Calculated properties

[r2SCAN+rVV10 with HSE06 band edges] film of cubic Si(100) on rhombohedral Ba3As2O8(01-12), fit 2: valence offset (film less substrate) = 4.09 eV, conduction offset (film less substrate) = -1.07 eV
[r2SCAN+rVV10 with HSE06 band edges] film of tetragonal CuBS2(101) on triclinic HfZrO4(001) [baddeleyite (001)]: valence offset (film less substrate) = 2.75 eV, conduction offset (film less substrate) = 0.118 eV
[r2SCAN+rVV10 with HSE06 band edges] C2/m Ca3V2O8(201) on I-42d CuGaSe2(103): valence offset (film less substrate) = -3.59 eV, conduction offset (film less substrate) = 0.0473 eV
[r2SCAN+rVV10 with HSE06 band edges] film of monoclinic Cu2GeSe3(010) on cubic La2Hf2O7(110): valence offset (film less substrate) = 2.40 eV, conduction offset (film less substrate) = -3.02 eV
[r2SCAN+rVV10 with HSE06 band edges] film of orthorhombic MoO3(100) on orthorhombic Gd3NbO7(010) (remark: 4f levels left out): valence offset (film less substrate) = -1.14 eV, conduction offset (film less substrate) = -2.19 eV
[r2SCAN+rVV10 with HSE06 band edges] P-3m1 CaMg2Bi2(0001) on P63/mmc WS2(0001): valence offset (film less substrate) = 1.79 eV, conduction offset (film less substrate) = 0.857 eV
[r2SCAN+rVV10 with HSE06 band edges] film of cubic PbTe(100) on tetragonal Ba2HfS4(001): valence offset (film less substrate) = 1.17 eV, conduction offset (film less substrate) = -0.0697 eV
[r2SCAN+rVV10 with HSE06 band edges] film of tetragonal InGaAs2(112) [zincblende (110)] on cubic RbBr(110): valence offset (film less substrate) = 2.55 eV, conduction offset (film less substrate) = -2.25 eV
[r2SCAN+rVV10 with HSE06 band edges] film of cubic ScNiBi(110) on cubic InP(110): valence offset (film less substrate) = 1.69 eV, conduction offset (film less substrate) = 0.515 eV
[r2SCAN+rVV10 with HSE06 band edges] film of trigonal Pr2O2S(0001) on orthorhombic Ta3N5(001) (remark: 4f levels left out): valence offset (film less substrate) = -0.554 eV, conduction offset (film less substrate) = 1.09 eV
[r2SCAN+rVV10 with HSE06 band edges] film of cubic KH(100) on tetragonal SnO2(100), fit 3: valence offset (film less substrate) = 2.75 eV, conduction offset (film less substrate) = 4.40 eV
[r2SCAN+rVV10 with HSE06 band edges] P-43m Cu3NbSe4(100) on Pm-3m SrTiO3(100): valence offset (film less substrate) = 1.22 eV, conduction offset (film less substrate) = 0.0292 eV